DFT results

compound; space group; case; method; remark; result; measured
TiMnAs; P-62m; magnetic configuration: parallel; LDA+SOC; -; "largest local magnetic moment (spin contribution) 0.390 μ_B; magnitude of the largest atomic orbital magnetic moment 0.002 μ_B"; -
antifluorite K2ReCl6; Fm-3m; -1.5% uniaxial strain along [001]; hybrid DFT (HSE06); not the ground state; "largest local magnetic moment (spin contribution) 2.612 μ_B; E(ε) − E(0) 0.333 meV atom⁻¹; uniaxial tensile stress (negative in compression) -0.217 GPa"; unstrained K2ReCl6 (Fm-3m): ordered moment = 2.7 μB (for Re, neutron diffraction)